DFT results

| Compound | Space group | Method | Result |
|---|---|---|---|
| Pr2Zn5Sn | Cmcm | r²SCAN | N(EF) including spin-orbit coupling 0.41 per eV per atom |
| Ti4AuInN2 | P-6m2 | r²SCAN | occupation n_5p per In atom 2.3; occupied In 5p band center relative to the Fermi level -3.30 eV; occupation n_2p per N atom 4.1; occupied N 2p band center relative to the Fermi level -5.65 eV |